Computed values

Compound & Case & Method & Remark & Net Rh growth per cycle (100 °C) [atoms/nm²] \\
\hline
thermal ALD of Rh on Rh(111) from RhH(CO)4, then CH3OH & doses: 10 Pa for 2 s then 100 Pa for 10 s, with 5 s purges & a mean-field microkinetic model on r2SCAN+rVV10//rev-vdW-DF2 (worse than guessing on published processes) & this model missed its lab check; the model has no sink for the precursor's carbon, so any that stays limits growth; the slab's lower magnetic state isn't used; unlimited, CVD-like growth from an endless supply of gas & 1.5 \\